When the band of the rock of CH3 bonded to Al (5 modes per cell) at the reacting site after the step O-SiMe3* + Al2Me6 → O-Al2Me5* + SiMe4 (earlier: SiMe3(NMe2) binds at O-H and loses NMe2 as HNMe2) on α-cristobalite SiO2(101) surface with 4.9 single silanol groups per nm² (1.6 nm² per periodic cell) is calculated with rev-vdW-DF2 (remark: not checked against measurements; the product may have lower forms; less sure, as it couples to atoms that were held), the IR band intensity per simulation cell (electric field along the surface normal) is 7.9 km/mol.